Task: estimate the r2SCAN result for hexagonal Sc2CoNi3 (P6_3/mmc).
Answer: density of states at the Fermi level 0.60 per eV per atom

Task: estimate the r2SCAN result for FeRhPd (I4mm).
Answer: nearest-neighbour bond length d(Fe–Rh) 2.53 Å and nearest-neighbour bond length d(Fe–Pd) 2.64 Å

Task: estimate the r2SCAN result for orthorhombic Pt5In (Cmmm).
Answer: volume per atom 16 Å^3/atom

Task: estimate the r2SCAN+rVV10 result for V4MoSe10 (R3m).
Answer: EFG V_zz (Mo) -7.34 ×10²¹ V/m², asymmetry parameter of the electric field gradient at Mo 0.00, absolute value of the nuclear quadrupole coupling constant of molybdenum 3.91 MHz and maximum molybdenum nuclear quadrupole resonance (NQR) frequency 1.17 MHz

Q: What does r2SCAN+U give for tetragonal EuScGe (I4/mmm)?
A: The site-averaged Eu spin moment (incl. induced contributions) is 7.1 μ_B.

Task: estimate the r2SCAN shifted to the HSE06 gap result for trigonal NaTlRuF6 (P312).
Answer: refractive index extrapolated to infinite wavelength 1.60, electronic dielectric constant 2.57, index of refraction at 589 nm 1.65, long-wavelength birefringence 0.016, Δn at 589 nm 0.028 and threshold energy for direct absorption of 1 per micrometer 2.42 eV

Q: What does r2SCAN give for monoclinic Ba8SrMg2 (C2/m)?
A: The resistivity–mean free path product along the worst axis is 68.2 ×10⁻¹⁶ Ω m² and the spin polarization of the current is 3 %.

Task: estimate the r2SCAN result for tetragonal Ti5Al2Sn (I4/mcm).
Answer: volume per atom 18 Å^3/atom

Task: estimate the r2SCAN result for monoclinic CaPtSi (P2_1/c) (remark: metallic, and in good metals electrons carry most of the heat).
Answer: ratio of bulk to shear moduli (K/G) 1.82, longitudinal sound velocity 3.92 km/s, shear sound velocity 2.21 km/s, v_m 2.46 km/s, characteristic Debye temperature Θ 270 K and minimum phonon thermal conductivity 0.63 W/(m·K)

Task: estimate the r2SCAN+rVV10 shifted to the HSE06 gap result for triclinic C16H32N4O8S2 (P-1).
Answer: RI at 589 nm (vibration direction 28° from a) 1.57, real part of the refractive index at 589 nm with the electric field 24° off the b axis 1.77 and refractive index at 589 nm at 58° to the c axis 1.83

Task: estimate the r2SCAN+rVV10 result for rhombohedral yttrium oxychloride.
Answer: rate of change of the band gap with pressure -29.1 meV/GPa, computed band gap volume deformation potential 0.98 eV, computed direct-gap volume deformation potential a_V -0.68 eV and bulk modulus (K) 33.8 GPa

Q: What does r2SCAN give for fersmite (calcium metaniobate)?
A: The n(Nb 4d) per atom summed over filled states is 2.5, the occupied Nb 4d band center relative to the valence band maximum is -3.15 eV, the n(O 2p) per atom summed over filled states is 4.9 and the occupied O 2p band center relative to the valence band maximum is -1.83 eV.